Computed values

Ba-Y-Ru compound BaY₃Ru (space group Pmma), (001) face, 6.6 Å film; r2SCAN+SOC; electron work function: 2.6 eV
MoVS₃Se, I-for-S substitution (I_S) (site 2 of 3) in a sheet, 8.33% I; DFT (PBEsol) (remark: doubtful); electron work function: 5.8 eV
1T-HfTe2 (space group P-3m1), sheet, 1 layer; rev-vdW-DF2 (remark: doubtful); electron work function: 4.9 eV
Co-Pt-Ni compound Co₃Pt₃Ni (space group R3m), (11-20) face, 4.0 Å film; DFT (PBEsol); electron work function: 5.0 eV
Rb₃As₂ (rubidium arsenide) (space group C2/c), (110) face, 6.3 Å film; HISS; electron work function: 1.6 eV
Nb-Ni compound NbNi₃ (space group R-3m), (0001) face, 19.2 Å film; r2SCAN+rVV10; electron work function: 5.0 eV
La-Y-Au compound LaY₄Au₅ (space group P4/mmm), (110) face, 10.0 Å film; HSE06 hybrid DFT; electron work function: 3.2 eV
δ-Al₃Ni₂, (11-20) face, 8.0 Å film; r2SCAN+rVV10; electron work function: 4.9 eV
Mn-Fe-Co compound MnFe₂Co₂ (space group Fmmm), (001) face, 9.9 Å film; DFT (PBEsol); electron work function: 5.0 eV
Sc3Pd2Zn3 (space group P-62m), (10-10) surface, 17.9 Å film; DFT (PBEsol); electron work function: 3.5 eV
Ba-La-Au compound BaLaAu₄ (space group P6/mmm), (11-20) face, 7.1 Å film; r2SCAN+SOC; electron work function: 3.4 eV
D019 WIr₃, (10-11) face, 16.1 Å film; r2SCAN-L; electron work function: 4.8 eV
Co-Au-Al compound CoAu₃Al₆ (space group P3m1), (11-20) face, 4.2 Å film; BEEF-vdW; electron work function: 4.7 eV
Pd2AuCu2 (space group C2/m), (001) surface, 8.6 Å film; TASK; electron work function: 4.1 eV
RhCo2Al3 (space group P4/mmm), (110) surface, 8.2 Å film; DFT (PBEsol); electron work function: 5.0 eV
Sc-Pt-Zn compound ScPt₂Zn (space group I-4m2), (100) face, 5.7 Å film; SCAN+rVV10; electron work function: 4.6 eV
Sc₂SnO₂ (scandium tin oxide) (space group I4/mmm), (100) face, 7.1 Å film; HSE06 hybrid DFT (remark: doubtful); electron work function: 3.1 eV
Y2Ga3Al3 (space group R-3m), (0001) surface, 9.3 Å film; MS0; electron work function: 3.5 eV
Ta-W-Cr compound Ta₃W₄Cr (space group P4/mmm), (110) face, 6.7 Å film; r2SCAN meta-GGA; electron work function: 4.8 eV
Y-Rh-In compound Y₂Rh₂In (space group Immm), (010) face, 5.8 Å film; r2SCAN meta-GGA; electron work function: 3.8 eV
SnZn₂Sb₂ (tin zinc antimonide) (space group I4cm), (100) face, 8.3 Å film; HSE06 hybrid DFT; electron work function: 5.0 eV
Mg-Y-Al compound MgYAl₄ (space group P-3m1), (10-10) face, 4.8 Å film; HSEsol; electron work function: 3.6 eV
Ru-Cu-Al compound Ru₂CuAl₃, (010) thin film, about 12 Å thick ({110} on the underlying cubic axes), with Co for the outermost Ru; HISS (remark: doubtful); electron work function: 4.8 eV
Ti-Ir-Cu compound Ti₄IrCu, (110) thin film, about 8 Å thick, with Ag for the outermost Cu; DFT (PBEsol); electron work function: 4.3 eV